r²SCAN run on Cl-for-Ti substitution at the (011) twin interface in TiSi₂ with the C54 structure, one solute per 1.13 nm² of boundary, lattice parameters ordered a < b < c (remark: not checked against measurements) finished: Rice-Wang change in work of separation per solute atom, solute at its most stable site on either fracture surface (negative if embrittling) = -4.81 eV, change in work of separation per unit area (solute at its most stable site on either fracture surface) = -0.68 J m-2, segregation energy at the free surface for the solute in its preferred site on either fracture surface, zero at a substitutional site in bulk TiSi₂ (negative = segregates) = -6.00 eV
r²SCAN run on B substituting for Si at the coincidence interface of tetragonal MoSi2(110) with Ta-terminated WC-type TaN(0001), one solute atom per 0.71 nm², matched at 4:9 surface cells, rotated by 0.1°, TaN strained by 2.8% and 2.5% (remark: this method missed its lab check; an idealized interface, with no sites tried inside the TaN; the host has moments that may be an artifact; the conductor would break within itself first) finished: free-surface minus interface segregation energy per solute atom (Rice-Wang, negative = embrittling), with the solute on the TaN fracture surface = 0.13 eV, shift in the work of separation per unit interface area due to segregation, for cleavage leaving the solute on TaN = 0.03 J m-2
r²SCAN run on P substituting for Si at the (114)[1-10] symmetric tilt grain boundary in C11b WSi2, one solute atom per 0.82 nm² (remark: not checked against measurements) finished: Rice-Wang ΔW_sep per solute, no solute migration to a better surface site after cleavage (< 0 embrittling) = -0.66 eV, ΔW_sep (solute at its as-cleaved surface site) = -0.13 J m-2, as-cleaved fracture-surface segregation energy relative to substitutional solute in bulk WSi₂ (negative = attractive) = -1.31 eV
r²SCAN run on Ag at the Mo Σ3 (112) symmetric tilt GB with [11̄0] tilt axis (bcc), 1 solute atom per 0.73 nm² (remark: only its sign was checked against measurements) finished: Rice-Wang ΔW_sep per solute, no solute migration to a better surface site after cleavage (< 0 embrittling) = -1.44 eV, ΔW_sep (solute at its as-cleaved surface site) = -0.32 J m-2
GGA-PBEsol run on P substituting for Al at the Σ5 (310)[001] symmetric tilt grain boundary in CsCl-type RuAl, one solute atom per 0.84 nm² (remark: not checked against measurements) finished: Rice-Wang change in work of separation per solute atom, solute at its most stable site on either fracture surface (negative if embrittling) = 0.08 eV
r²SCAN run on Hf at the Cu(111)/Ru(0001) coincidence interface, 0.72 nm² of interface per solute atom, supercell with 13:12 surface cells, rotation angle 16.1°, in-plane strains in Ru of -2.7% and -2.7% (remark: this method missed its lab check; an idealized interface, with no sites tried inside the Ru; the conductor would break within itself first) finished: change in ideal work of separation per segregant atom, Rice-Wang thermodynamic model, segregant on the Ru fracture surface (negative if embrittling) = 0.27 eV, solute-induced change in work of separation, with the solute on the Ru side after fracture = 0.06 J m-2
r²SCAN run on interstitial O at the coincidence interface of RuAl(110) with Si-terminated 3C-SiC(111), 1.64 nm² of interface per solute atom, surface cell ratio 13:20, relative rotation 16.1°, residual SiC strain 0.8% / -1.3% (remark: this method missed its lab check; an idealized interface, with no sites tried inside the SiC) finished: free-surface minus interface segregation energy per solute atom (Rice-Wang, negative = embrittling), with the solute on the RuAl fracture surface = 0.36 eV, shift in the work of separation per unit interface area due to segregation, for cleavage leaving the solute on RuAl = 0.04 J m-2
r²SCAN run on K at the Σ9 (221)[1-10] symmetric tilt grain boundary in fcc Au, one solute atom per 0.77 nm² (remark: only its sign was checked against measurements) finished: Rice-Wang ΔW_sep per solute, no solute migration to a better surface site after cleavage (< 0 embrittling) = -1.18 eV, ΔW_sep (solute at its as-cleaved surface site) = -0.25 J m-2
r²SCAN run on hcp-Ru STGB (101̄1)[12̄10] with In solute, 1 solute atom per 0.66 nm² (remark: only its sign was checked against measurements) finished: Rice-Wang ΔW_sep per solute, no solute migration to a better surface site after cleavage (< 0 embrittling) = -1.93 eV, ΔW_sep (solute at its as-cleaved surface site) = -0.47 J m-2
RPBE run on Si substituting for Ni at the Σ5 (210)[001] symmetric tilt grain boundary in CsCl-type NiAl, one solute atom per 0.73 nm² (remark: not checked against measurements) finished: Rice-Wang change in work of separation per solute atom, solute at its most stable site on either fracture surface (negative if embrittling) = -0.89 eV
RPBE run on interstitial F at the coincidence interface of tetragonal MoSi2(110) with Si-terminated 3C-SiC(111), one solute atom per 0.71 nm², matched at 4:9 surface cells, rotated by 0.1°, SiC strained by -2% and -2.3% (remark: the same calculation in r2SCAN missed its lab check; an idealized interface, with no sites tried inside the SiC; includes a transfer of charge that parted faces wouldn't have) finished: free-surface minus interface segregation energy per solute atom (Rice-Wang, negative = embrittling), with the solute on the SiC fracture surface = -3.65 eV
GGA-PBEsol run on C11b MoSi₂ with Al substituted on Mo sites at the (114)[11̄0] symmetric tilt grain boundary, 1 solute atom per 0.81 nm² (remark: not checked against measurements; the fracture surfaces are metastable) finished: Rice-Wang change in work of separation per solute atom, solute at its most stable site on either fracture surface (negative if embrittling) = -2.18 eV
RPBE run on Al substituting for Si at the Σ5 (210)[001] symmetric tilt grain boundary in fluorite NiSi₂, 1 solute atom per 1.30 nm² (remark: not checked against measurements; the cut leaves faces that lie above the crystal's plain ones) finished: Rice-Wang change in work of separation per solute atom, solute at its most stable site on either fracture surface (negative if embrittling) = 0.33 eV
r²SCAN run on Cl substituting for Si at the coincidence interface of B20 CoSi(001) with Ti(0001), 1.15 nm² of interface per solute atom, supercell with 6:15 surface cells, rotation angle 0°, in-plane strains in Ti of 3.4% and -0.5% (remark: this method missed its lab check; an idealized interface, with no sites tried inside the Ti; the partner has distorted; a lower structure may exist; a lower, rearranged form isn't counted; the host has moments that may be an artifact; the interface was relaxed in a higher electronic state; the conductor would break within itself first) finished: free-surface minus interface segregation energy per solute atom (Rice-Wang, negative = embrittling), with the solute on the CoSi fracture surface = -1.37 eV, shift in the work of separation per unit interface area due to segregation, for cleavage leaving the solute on CoSi = -0.19 J m-2
RPBE run on interstitial B at the coincidence interface of Al3Sc(111) with Ti(0001), one solute atom per 0.87 nm², matched at 1:4 surface cells, rotated by 0°, Ti strained by -1.6% and -1.6% (remark: the same calculation in r2SCAN missed its lab check; an idealized interface, with no sites tried inside the Ti; a lower, rearranged form isn't counted; the conductor would break within itself first) finished: free-surface minus interface segregation energy per solute atom (Rice-Wang, negative = embrittling), with the solute on the Al₃Sc fracture surface = 0.36 eV
RPBE run on H-segregated Ru(0001)/wz-AlN(0001̄) coincidence interface, N-terminated, 0.76 nm² of interface per solute atom, surface cell ratio 4:3, relative rotation 30°, residual AlN strain 0.5% / 0.5% (remark: the same calculation in r2SCAN missed its lab check; an idealized interface, with no sites tried inside the AlN) finished: change in ideal work of separation per segregant atom, Rice-Wang thermodynamic model, segregant on the Ru fracture surface (negative if embrittling) = -0.86 eV
GGA-PBEsol run on W at the Mo(110)/TaN(0001) coincidence interface with Ta-terminated WC-type TaN, 1.05 nm² of interface per solute atom, surface cell ratio 15:14, relative rotation 0.4°, residual TaN strain 1.4% / -0.7% (remark: the same calculation in r2SCAN missed its lab check; an idealized interface, with no sites tried inside the TaN) finished: free-surface minus interface segregation energy per solute atom (Rice-Wang, negative = embrittling), with the solute on the TaN fracture surface = 2.02 eV
GGA-PBEsol run on C at the Ru(0001)/Si-terminated 3C-SiC(111) coincidence interface, 0.76 nm² of interface per solute atom, surface cell ratio 4:3, relative rotation 30°, residual SiC strain 1.4% / 1.4% (remark: the same calculation in r2SCAN missed its lab check; an idealized interface, with no sites tried inside the SiC) finished: change in ideal work of separation per segregant atom, Rice-Wang thermodynamic model, segregant on the Ru fracture surface (negative if embrittling) = -0.98 eV
r²SCAN run on Co segregated at the Σ7 (321)[1̄11] symmetric tilt grain boundary in fcc Cu, 1 solute atom per 0.96 nm² (remark: only its sign was checked against measurements) finished: Rice-Wang change in work of separation per solute atom, solute at its most stable site on either fracture surface (negative if embrittling) = 0.00 eV, change in work of separation per unit area (solute at its most stable site on either fracture surface) = 0.00 J m-2
r²SCAN run on Ti substituting for Ir at the Σ5 (310)[001] symmetric tilt grain boundary in IrAl with the CsCl structure, 1 solute atom per 0.85 nm² (remark: not checked against measurements) finished: Rice-Wang change in work of separation per solute atom, solute at its most stable site on either fracture surface (negative if embrittling) = -0.73 eV, change in work of separation per unit area (solute at its most stable site on either fracture surface) = -0.14 J m-2, segregation energy at the free surface for the solute in its preferred site on either fracture surface, zero at a substitutional site in bulk IrAl (negative = segregates) = -2.06 eV
RPBE run on fcc Rh Σ3(111)[11̄0] symmetrical tilt grain boundary with Cu solute, 1 solute atom per 0.75 nm² (remark: only its sign in r2SCAN was checked against measurements) finished: Rice-Wang change in work of separation per solute atom, solute at its most stable site on either fracture surface (negative if embrittling) = -0.27 eV
r²SCAN run on O at the coincidence interface of Ru(0001) with TiN(001), one solute atom per 1.01 nm², matched at 16:11 surface cells, rotated by 4.3°, TiN strained by 3.1% and -0.2% (remark: this method missed its lab check; an idealized interface, with no sites tried inside the TiN) finished: change in ideal work of separation per segregant atom, Rice-Wang thermodynamic model, segregant on the Ru fracture surface (negative if embrittling) = -2.01 eV, solute-induced change in work of separation, with the solute on the Ru side after fracture = -0.32 J m-2
GGA-PBEsol run on substitutional Cl on Si sites at the MoSi₂(110)/TiN(111) interface (tetragonal MoSi₂, N-terminated TiN), 0.71 nm² of interface per solute atom, surface cell ratio 4:9, relative rotation 0.1°, residual TiN strain 0.9% / 0.6% (remark: the same calculation in r2SCAN missed its lab check; an idealized interface, with no sites tried inside the TiN; the fracture surfaces are metastable) finished: free-surface minus interface segregation energy per solute atom (Rice-Wang, negative = embrittling), with the solute on the TiN fracture surface = -0.15 eV
RPBE run on interstitial O at the coincidence interface of Si-terminated CoSi2(111) with Ta-terminated WC-type TaN(0001), one solute atom per 0.86 nm², matched at 7:12 surface cells, rotated by 10.9°, TaN strained by -2.2% and -2.2% (remark: the same calculation in r2SCAN missed its lab check; an idealized interface, with no sites tried inside the TaN; the conductor would break within itself first) finished: free-surface minus interface segregation energy per solute atom (Rice-Wang, negative = embrittling), with the solute on the TaN fracture surface = -2.98 eV